Computed values

interstitial fluorine in amorphous InGaZnO4 quenched at 3 K/ps, at a site where it rests at charge -1 as a fluoride ion, with F bonded to Ga at 2.07 Å, In at 2.12 Å, Fermi level at the conduction band minimum, against ½F2 by HISS (remark: a learned potential made the glass; not checked against measurements; one site in one model) → formation energy (charge -1) -3.66 eV
gas-phase reaction Cu(hfac)(PF3) → Cu(hfac) + PF3, hfac: hexafluoroacetylacetonato by CCSD(T)//PBE0-D3(BJ) → bond dissociation enthalpy at 298 K 139.5 kJ/mol
β-Si3N4(0001) with 6.0 NH2 and 6.0 NH per nm², band of the Si-N stretch of NH2 bonded to Si (mixed with the motion of the slab's own bonds; 3 modes per cell) at the reacting site before the step N-H* + Hf(OMe)4 → N-Hf(OMe)3* + MeOH, 1.5 nm² cell by DFT (PBEsol) → mean length of the stretching bonds 1.732 Å
layered hexagonal (held flat) AlN with B on 16.7% of the cation sites, clamped to the wurtzite phase's (0001) plane at -2% biaxial strain, one quasi-random Al40B8N48 cell by HSE06 on r2SCAN+rVV10 geometries (remark: not checked against measurements) → highest filled level relative to the wurtzite film's (aligned at the anions) 0.89 eV, lowest empty level relative to the wurtzite film's (aligned at the anions) -0.65 eV
diamond cubic Si (Fd-3m, No. 227), C-S pair (C_{Si}–S_{Si}), charge +1, spin 1/2, about C3v symmetry, nucleus: Si with 4 Si at 2.36 Å, 7.19 Å from the atom with the most spin, mean of 3 alike by DD-PBE0 on HSE06 geometries (remark: sensitive to the k-mesh; the isotropic part lacks core polarization) → isotropic ²⁹Si hyperfine coupling a -2.87 MHz, axial ²⁹Si hyperfine coupling b (A∥ = a + 2b) -0.95 MHz
6-atom nickel cluster on the bare (001) face of β-Mo2N, unreacted with the surface by RPBE (remark: the same calculation in r2SCAN+rVV10 missed its lab check) → energy of the heaped or upright form less the flat-lying form 0.74 eV
cubic diamond (C), Al-B pair (Al_{C}–B_{C}), in its lowest form at each charge by hybrid DFT (HSE06) → transition level above the valence band top at a hydrostatic volume change of -1.5% (+1/0) 0.038 eV, transition level above the valence band top at a hydrostatic volume change of +1.5% (+1/0) 0.014 eV, transition level above the valence band top at -2% biaxial strain in the (001) plane in the most favourable orientation (+1/0) 0.025 eV
the gas-phase dissociative ionization e⁻ + OPh → Ph⁺ + O + 2 e⁻, parent molecule: phenoxyl radical by r2SCAN-D4//ωB97X-D3(BJ) (remark: not checked against measurements) → thermochemical threshold energy at 0 K 13.71 eV
CH3CH2CH3(a) → CH3CHCH3(a) + H(a) on the Si-terminated (111) face of NiSi2 by optB88-vdW//rev-vdW-DF2 (remark: not checked against measurements) → reaction energy (each species adsorbed separately) -0.37 eV
thermal ALD of TiSi2 on Si-terminated C54-TiSi2(111) from Ti(N(CH3)2)4, then SiCl4, then H2, doses: 10 Pa for 2 s then 100 Pa for 10 s then 100 Pa for 10 s, with 5 s purges by a mean-field microkinetic model on RPBE//rev-vdW-DF2 (worse than guessing on published processes) (remark: this model missed its lab check; growth from the precursor alone may be false; the model has no sink for the precursor's carbon, so any that stays limits growth; saturation is unsure, as dense layers rebuild the surface; no growth of TiSi2; that may be false, as this functional puts deposition too far uphill) → net Si growth per cycle (100 °C) 0.00 atoms/nm², net Ti growth per cycle (100 °C) 0.00 atoms/nm², net Si growth per cycle (200 °C) 0.00 atoms/nm², net Ti growth per cycle (200 °C) 0.00 atoms/nm², net Si growth per cycle (300 °C) 0.00 atoms/nm², net Ti growth per cycle (300 °C) 0.00 atoms/nm²
neutral Si atom interacting with a neutral Hf atom in vacuum, lowest electronic state found, head-on collision, by centre-of-mass energy by scalar-relativistic Hartree-Fock (remark: not checked against measurements) → distance of closest approach (at 300 eV) 0.793 Å, distance of closest approach (at 1000 eV) 0.558 Å, distance of closest approach (at 3000 eV) 0.3894 Å
amorphous HfO2 with 6.7 OH per 100 Å² of surface, reaction C5H7O2* + H* → Hacac at a full inhibitor layer of acetylacetone (enol) (bound by Hacac + OH* → C5H7O2* + H2O; 3.3 per nm²), 1.19 nm² cell by HSE06-D3(BJ)//r2SCAN+rVV10 (remark: r2SCAN+rVV10 missed its lab check on layers' densities and losses; one patch of a glass that a learned potential made) → activation barrier 1.54 eV, reaction energy (to the adsorbed products) 1.09 eV, reaction energy (to the separated products) 2.65 eV, desorption energy of the gaseous product 1.56 eV
N2H4(a) → NH2NH(a) + H(a) on the Ir(111) surface with a preadsorbed fluorine density of 13.6 atoms/nm², 1.03 nm² cell by rev-vdW-DF2 → N-H distance in the transition state (breaking bond) 1.62 Å, magnitude of the transition state's imaginary frequency (rigid slab) 753 cm-1, net Bader charge on the adsorbate in the transition state 0.53 e, zero-point correction to the forward barrier -0.22 eV
rutile GeO2 (P42/mnm, No. 136), Ti substituting for Ge, charge 0, atom: O with 2 Ge at 1.88 to 1.90 Å and 1 Ti at 1.93 Å, 1.9 Å from the defect by DFT (r2SCAN) → Bader charge of O (ground state) -1.26 e, change in the Bader charge of O (from the perfect crystal) 0.03 e
single Co adatom on Co(0001) with 25% of the surface-layer atoms replaced by Sn by transition-state theory on RPBE (remark: not checked against measurements; the added element's arrangement is assumed; the prefactor is assumed, and may be tenfold off) → rate per path of exchange with a surface atom (25 °C) 5.1e-08 s⁻¹, rate per path of exchange with a surface atom (100 °C) 0.00047 s⁻¹, rate per path of exchange with a surface atom (250 °C) 15 s⁻¹, rate per path of exchange with a surface atom (400 °C) 4900 s⁻¹
supported Sn_5 cluster on Ru(0001) with a quarter-monolayer (2×2) adlayer of hcp-site O, unreacted with the surface by DFT (PBEsol) (remark: the same calculation in r2SCAN+rVV10 missed its lab check) → energy of the heaped or upright form less the flat-lying form 1.76 eV
Sn-N bond-breaking reaction in wet etching of an oxidized tin nitride surface (modeled as the cluster Sn(OH)3-NHSn(OH)3) by aqueous HF, 3 further explicit waters, etchant at 1 mol/L, a path on which the metal first binds the new group by ωB97M-V/SMD//B3LYP-D4 (remark: this method missed its lab check; the metal has fewer neighbors than in many solids, so may react far more easily than its film; the metal may hold too few waters; ωB97M-V's barriers on metals are below measured ones; forms with a further bridge, which can be much lower, were left out) → Gibbs energy barrier at 25 °C (largest rise from the reactants or any minimum reached first) 55.7 kJ/mol, log10 of the Eyring rate per bond in s⁻¹ (25 °C, 1 mol/L of etchant) 3.0
SiO2 (amorphous, surface OH: 4.1 nm⁻²), cell's unreacted O-H bonds (1, held in place) around the step O-H* + O-HfCl3* → (O)2HfCl2* + HCl (earlier: HfCl4 binds at O-H and loses Cl as HCl), 1.5 nm² cell by PBEsol Born charges (remark: not checked against measurements; one small patch, and a learned potential made the glass; rough, from few k-points) → summed infrared intensity of their stretches (before the step, field normal to the surface) 0.0 km/mol
gas-phase electron-impact dissociative ionization SiCl(OH)3 + e⁻ → OH⁺ + SiCl(OH)2 + 2e⁻ by ωB97M-V//ωB97X-D3(BJ) (remark: not checked against measurements) → thermochemical threshold energy at 0 K 18.77 eV
zincite (ZnO), Mn substituting for Zn by DD-RSH-CAM (remark: less sure for a partly filled d or f shell; the host's gap may be too wide; this method missed its lab check) → transition level above valence band (+2/+1) 0.40 eV, transition level below conduction band (+2/+1) 3.54 eV, transition level above valence band (+1/0) 1.63 eV, transition level below conduction band (+1/0) 2.31 eV
Sb substituting for Si at the coincidence interface of tetragonal MoSi2(110) with Si-terminated 3C-SiC(111), one solute atom per 0.71 nm², matched at 4:9 surface cells, rotated by 0.1°, SiC strained by -2% and -2.3% by RPBE (remark: not checked against measurements; an idealized interface, with no sites tried inside the SiC) → segregation energy from a substitutional site in bulk MoSi2 (negative if bound) (most stable site) -1.02 eV
LiNbO3-type TaLiO3, W substituting for Li by DFT (r2SCAN) → distance from the W atom to its nearest neighbour, O (charge +2) 2.09 Å, displacement of the W atom from the lattice site (charge +2) 0.22 Å, distance from the W atom to its nearest neighbour, O (charge +1) 2.12 Å, displacement of the W atom from the lattice site (charge +1) 0.40 Å, distance from the W atom to its nearest neighbour, O (charge -1) 2.16 Å, displacement of the W atom from the lattice site (charge -1) 0.47 Å
PtSi (Pnma, No. 62), free-standing 0.62 nm diameter [001] nanowire, 12 atoms per repeat, as Pt6Si6 by PBEsol on rescaled r2SCAN geometries (remark: not checked against measurements; partly reconstructed from the ideal cut) → excess energy over the bulk crystal (0 K) 1.101 eV/atom, excess energy per nominal surface area (0 K) 1.83 J/m²
reactant complex of the gas-phase reaction MoO2Br2 + SiF(OH)(OSiH3)2 → MoO2(OSiF(OSiH3)2)Br + HBr, singlet; second reactant: a molecular model of a silanol beside a fluoride; surface modeled: silica by r2SCAN-D4//ωB97X-D3(BJ) (remark: not checked against measurements) → enthalpy at 298 K relative to the separated reactants -36.3 kJ/mol
clean Cu(111), reaction HfCpCl3 → HfCl3* + C5H5* (HfCpCl3 = trichloro(cyclopentadienyl)hafnium) at a full inhibitor layer of butanethiol (bound by BuSH → C4H9S* + ½ H2; 6.1 per nm²), 1.48 nm² cell by optB88-vdW//r2SCAN+rVV10 (remark: not checked against measurements; a surface atom is drawn up, over an unknown barrier; from a constrained structure, not a true saddle; its electronic state is in doubt) → transition-state energy (relative to the separated reactants) 3.57 eV, activation barrier (from the adsorbed state) 4.11 eV, shift of the transition-state energy by the inhibitor (inhibited less uninhibited surface, each at its best site) 3.40 eV
excess Al atom in non-crystalline ZnSnO3, charge +3, mean over cells by DFT (r2SCAN) (remark: not checked against measurements; a learned potential made the glass) → barrier to migrate 10 Å from its lowest site 2.58 eV
amorphous Al2O3 with 7.2 OH per 100 Å² of surface, reaction [C6H6N]* + Mo(CO)6 → [C6H6N]Mo(CO)5* + CO at a full inhibitor layer of aniline (bound by aniline + OH* → C6H6N* + H2O; 4.5 per nm²), less one molecule per cell,, 1.11 nm² cell by rev-vdW-DF2//r2SCAN+rVV10 (remark: not checked against measurements; one patch of a glass that a learned potential made; the slab has a lower form) → transition-state energy (relative to the separated reactants) 1.44 eV, activation barrier (from the adsorbed state) 1.86 eV, reaction energy (from the separated reactants to the adsorbed products) 0.76 eV, reaction energy (from the separated reactants to the separated products) 0.76 eV
uncharged aqueous species [ReO2F2(OH)(H2O)], distorted octahedral, singlet by ωB97M-V/SMD//B3LYP-D4 with no outer waters → lowest Wiberg bond order from Re to F 0.47, highest Wiberg bond order from Re to F 0.57, Wiberg bond order from Re to oxo 1.72, Wiberg bond order from Re to hydroxide 0.84, Wiberg bond order from Re to water 0.20
amorphous In-Zn oxide (In:Zn = 1:3), O atom (bonded to 2 In and 2 Zn; 3.13 Å from the defect) at an O vacancy (charge 0; the missing O was bonded to 1 In and 3 Zn; nearest metals Zn at 1.7 Å, Zn at 1.9 Å, In at 2.2 Å, Zn at 2.4 Å and Zn at 3.1 Å) by LAK on r2SCAN geometries (remark: such values missed their lab check; a learned potential made the glass; it may ionize in a larger cell; the sign means little, as η is near 1) → quadrupole coupling C_Q of ¹⁷O -3.06 MHz
aqueous conversion of [B(C6H6O7)(OH)(H2O)] (tetrahedral, singlet, ligand bound by 1 alcohol O and 1 carboxyl O, protonated at carboxyl O ×2) to [B(C6H6O7)(OH)] (trigonal planar, singlet, ligand bound by 1 alcohol O and 1 carboxyl O, protonated at carboxyl O ×2), balanced by liquid water; ligand, in any protonation state: citrate by ωB97M-V/SMD//B3LYP-D4 with no outer waters (remark: not checked against measurements) → standard Gibbs energy change at 25 °C -14.9 kJ/mol
the gas-phase dissociation Hhfac → CF3CCHC(O)CF3 + OH, parent molecule: hexafluoroacetylacetone (enol) by ωB97M-V//ωB97X-D3(BJ) (remark: not checked against measurements) → bond dissociation energy at 0 K 5.23 eV
gas-phase reaction TiF(NMe2)3 → Ti(NMe2)3 + F by PBE0-D3(BJ) → bond dissociation enthalpy at 298 K 600.5 kJ/mol, reaction entropy at 298 K and 1 bar 139 J/(mol K)